Simulation summary

Formula; Space group; Case; Theory; Remark; Result
Co2Pd2Ni3 (100) surface; Imm2; 5.1 Å thin film; r²SCAN; -; "nearest-neighbor distance averaged over all atoms 2.413 Å; separation of the film's two opposite outermost atomic planes 4.053 Å; shortest interatomic distance 2.360 Å"
MoTe2 (molybdenum ditelluride); -; Ta substitutional on Mo in a sheet, site fraction 1/12; rev-vdW-DF2; -; E_vac − EF 5.0 eV
Ba2SiO2S2; P21/m; -; GGA-PBEsol; -; heat of formation -2.4 eV/atom
Ta2Zn3Al3; Pmmm; -; GGA-PBEsol; -; DOS within ~0.4 eV of EF 0.334 states/eV per atom
Pd3In2S2; R-3m; neutral S vacancy, 28-atom cell, from the pure elements; MACE-MPA-0 (machine-learned potential); -; E_form 1.6 eV
CaGa4O7; C2/c; In substitutional on Ga (site 2 of 2), site fraction 1/8; SOGGA11; -; "computed maximum bandgap in the neighbourhood of the Fermi energy 3.548 eV; computed energy gap between occupied and unoccupied states 3.548 eV"
TlInSc2O4; Cm; -; HSE; -; "density 5.564 g/cm³; nearest-neighbor distance averaged over all atoms 2.115 Å; mean Tl–neighbor distance (3 nearest neighbors) 2.707 Å; mean In–neighbor distance (3 nearest neighbors) 2.379 Å"
CeRh3B; Pm-3m; -; HSE; doubtful: the average over energy may be far from the value at the Fermi level itself, and can even change the other way; DOS within ~0.4 eV of EF 1.301 states/eV per atom
Cs3PS3; R3m; neutral Cs vacancy, 28-atom cell, from the pure elements; r2SCAN+rVV10; -; E_form 2.7 eV
Y3RuO7; C2221; Ir substitutional on Ru, site fraction 1/4; vdW-DF; "not the ground state; doubtful: the moment doesn't fit the electron count, so bands are partly filled on this k-mesh"; computed energy gap between occupied and unoccupied states 0.000 eV
Cu2CdGeSTe3 (010) surface; Cm; 4.2 Å thin film; GGA-PBEsol; -; ionization potential (IP) 5.2 eV
Hf4ZnInC2 (11-20) surface; P-6m2; 8.2 Å thin film; PET-MAD-S 1.6 (machine-learned potential); -; surface energy per unit area 2.2 J m⁻²
Ti2Co2Cu (101) surface; P4/mbm; 10.5 Å thin film; GGA-PBEsol; -; surface energy per unit area 2.3 J m⁻²
NaBeP (100) surface; P4/nmm; 13.1 Å thin film; HSE; -; ionization potential (IP) 4.0 eV
CsKIn2Pb2; P4mm; neutral K vacancy, 24 atoms per supercell; r2SCAN+rVV10; doubtful; DOS within ~0.4 eV of EF 0.317 states/eV per atom
Fe2Pt3; Fdd2; (100) surface, 4.6 Å film; HSE; doubtful: it includes the strain energy of another functional's geometry; surface energy per unit area 1.6 J m⁻²